First-principles data

r2SCAN meta-GGA gives MgHgZnCdTe4 in Cm, No. 8 (-3% equibiaxial strain in (010), other strain components zero) an E_strained − E_unstrained of 18.63 meV per atom and a mean biaxial stress (tension positive) of -3.164 GPa.
r²SCAN+D3(BJ) predicts that MgAcGeBr in R-3m, No. 166 (under an applied pressure of 1.5 GPa) has a V/N of 29.3 Å³/atom.